Task: estimate the r2SCAN result for Cs2K(CO3)2 in C2/m.
Answer: average Cs Bader charge 0.89 e, average K Bader charge 0.89 e, average C Bader charge 2.38 e and average O Bader charge -1.24 e

Q: What does r2SCAN give for Na2MgCdCl6 in R3, #146?
A: The average Na Bader charge is 0.89 e, the average Mg Bader charge is 1.75 e, the average Cd Bader charge is 1.25 e and the average Cl Bader charge is -0.79 e.

Q: What does r2SCAN give for LaRuRh2Ga4 in R-3m, #166?
A: The average La Bader charge is 1.49 e, the average Ru Bader charge is -0.57 e, the average Rh Bader charge is -0.92 e and the average Ga Bader charge is 0.23 e.

Q: What does r2SCAN give for Lu4Ni13C4 in Cmmm, #65?
A: The average Lu Bader charge is 1.68 e, the average Ni Bader charge is -0.22 e and the average C Bader charge is -0.98 e.

Q: What does r2SCAN give for BaSc2Ge3O10 in P21/m, #11?
A: The average Ba Bader charge is 1.66 e, the average Sc Bader charge is 2.16 e, the average Ge Bader charge is 2.47 e and the average O Bader charge is -1.34 e.

Task: estimate the r2SCAN+rVV10 result for KLaSiS4 in P21/m.
Answer: average K Bader charge 0.85 e, average La Bader charge 1.95 e, average Si Bader charge 2.71 e and average S Bader charge -1.38 e

Task: estimate the r2SCAN result for Ti2Sn3 in Cmce, #64.
Answer: average Ti Bader charge 0.98 e and average Sn Bader charge -0.65 e

Q: What does r2SCAN give for NbB3 in C2/c, #15?
A: The average Nb Bader charge is 1.41 e and the average B Bader charge is -0.47 e.

Task: estimate the r2SCAN result for NiPt8 in I4/mmm, #139.
Answer: average Ni Bader charge 0.59 e and average Pt Bader charge -0.07 e

Task: estimate the r2SCAN result for Ce2PmSm3N6 in C2/m, #12.
Answer: average Ce Bader charge 1.84 e, average Pm Bader charge 1.79 e, average Sm Bader charge 1.80 e and average N Bader charge -1.81 e

Task: estimate the r2SCAN+rVV10 result for Tl2CaInBr5 in Cmc21.
Answer: average Tl Bader charge 0.69 e, average Ca Bader charge 1.55 e, average In Bader charge 0.71 e and average Br Bader charge -0.73 e

Task: estimate the r2SCAN result for Fr2Th(AsO4)2 in I41/amd, #141.
Answer: average Fr Bader charge 0.91 e, average Th Bader charge 2.91 e, average As Bader charge 2.80 e and average O Bader charge -1.29 e

Task: estimate the r2SCAN+rVV10 result for C8H15F3N4O4 in P21, #4.
Answer: average C Bader charge 1.00 e, average H Bader charge 0.29 e, average O Bader charge -1.28 e, average N Bader charge -1.29 e and average F Bader charge -0.68 e

Q: What does r2SCAN give for Ni3Cu in Pmmn?
A: The average Ni Bader charge is -0.01 e and the average Cu Bader charge is 0.02 e.

Task: estimate the r2SCAN result for Sc5NiTe2 in Pbam.
Answer: average Sc Bader charge 1.28 e, average Ni Bader charge -2.71 e and average Te Bader charge -1.86 e

Q: What does r2SCAN give for LaTiN2 in Pmmn, #59?
A: The average La Bader charge is 1.67 e, the average Ti Bader charge is 1.86 e and the average N Bader charge is -1.77 e.

Task: estimate the r2SCAN+rVV10 result for Ag2AlSbTe4 in I-4, #82.
Answer: average Ag Bader charge 0.16 e, average Al Bader charge 1.98 e, average Sb Bader charge 0.62 e and average Te Bader charge -0.73 e

Task: estimate the r2SCAN result for Ba4SrInGa5 in P-6m2, #187.
Answer: average Ba Bader charge 1.07 e, average Sr Bader charge 1.26 e, average In Bader charge -2.30 e and average Ga Bader charge -0.65 e

Q: What does r2SCAN give for ReO3-type aluminium trifluoride?
A: The average Al Bader charge is 2.66 e and the average F Bader charge is -0.89 e.

Task: estimate the r2SCAN+rVV10 result for CsInPuSe3 in P21/m.
Answer: average Cs Bader charge 0.80 e, average In Bader charge 0.63 e, average Pu Bader charge 1.76 e and average Se Bader charge -1.07 e

Task: estimate the r2SCAN+rVV10 result for C6H5AgN2S in P212121, #19.
Answer: average Ag Bader charge 0.57 e, average C Bader charge 0.26 e, average N Bader charge -1.34 e, average H Bader charge 0.08 e and average S Bader charge 0.17 e

Task: estimate the r2SCAN+rVV10 result for Cs2LiRuBr6 in P-3m1, #164.
Answer: average Cs Bader charge 0.86 e, average Li Bader charge 0.90 e, average Ru Bader charge 0.93 e and average Br Bader charge -0.59 e

Q: What does r2SCAN+U give for PbScPuO6 in P-31c?
A: The average Pb Bader charge is 1.56 e, the average Sc Bader charge is 2.09 e, the average Pu Bader charge is 2.74 e and the average O Bader charge is -1.06 e.

Task: estimate the r2SCAN+U result for Cs2NaNpF6 in Fm-3m, #225.
Answer: average Cs Bader charge 0.91 e, average Na Bader charge 0.91 e, average Np Bader charge 2.28 e and average F Bader charge -0.84 e

Task: estimate the r2SCAN+rVV10 result for Sr4SbAsI2 in P2/m, #10.
Answer: average Sr Bader charge 1.44 e, average Sb Bader charge -1.99 e, average As Bader charge -2.04 e and average I Bader charge -0.87 e

Task: estimate the r2SCAN result for Sc2Mo4Zn3C3 in C2/c, #15.
Answer: average Sc Bader charge 1.61 e, average Mo Bader charge 0.76 e, average Zn Bader charge -0.48 e and average C Bader charge -1.60 e

Task: estimate the r2SCAN result for Y5Ga3 in C2/m, #12.
Answer: average Y Bader charge 1.33 e and average Ga Bader charge -2.21 e

Task: estimate the r2SCAN result for AuSb2As in R-3m, #166.
Answer: average Au Bader charge -0.61 e, average Sb Bader charge 0.50 e and average As Bader charge -0.39 e

Task: estimate the r2SCAN result for BaAl3Ge2 in C2/m.
Answer: average Ba Bader charge 1.27 e, average Al Bader charge 1.00 e and average Ge Bader charge -2.14 e

Q: What does r2SCAN give for Ba2LaSbO6 in C2/m?
A: The average Ba Bader charge is 1.59 e, the average La Bader charge is 2.10 e, the average Sb Bader charge is 3.02 e and the average O Bader charge is -1.38 e.

Task: estimate the r2SCAN+rVV10 result for Cs2Ca2NpS6 in C2/m.
Answer: average Cs Bader charge 0.82 e, average Ca Bader charge 1.51 e, average Np Bader charge 2.04 e and average S Bader charge -1.12 e

Task: estimate the r2SCAN+U result for Na2FeAtO6 in P21/c.
Answer: average Na Bader charge 0.89 e, average Fe Bader charge 2.00 e, average At Bader charge 3.28 e and average O Bader charge -1.17 e